Simulation summary

- bare Cu(111), Sn atom (in Br2Sn; bonded to 2 Br, and to 3 Cu of the surface) of reacted SnBr4 (split into Br2Sn (on Cu) and 2 × Br (on Cu)), coverage 1.14 per nm²: r²SCAN ΔSCF on r²SCAN+rVV10 geometries (remark: not checked against measurements; other products may be lower) core-level Sn 3d5/2 binding-energy shift (relative to Sn bonded to 4 Br in gaseous SnBr4, after adding the adsorbate-free surface's work function) -3.91 eV, initial-state part of the Sn 3d5/2 shift (relative to Sn bonded to 4 Br in gaseous SnBr4, after adding the adsorbate-free surface's work function) -1.15 eV, final-state (screening) part of the Sn 3d5/2 shift (relative to Sn bonded to 4 Br in gaseous SnBr4, after adding the adsorbate-free surface's work function) -2.76 eV
- gaseous tris(dimethylamido)(methyl)tin (SnMe(NMe2)3), Sn atom (bonded to 3 N and C), isolated molecule: PBEsol ΔSCF on r²SCAN+rVV10 geometries core-level Sn 3d5/2 binding-energy shift (relative to Sn bonded to 4 C in gaseous SnMe4) 0.16 eV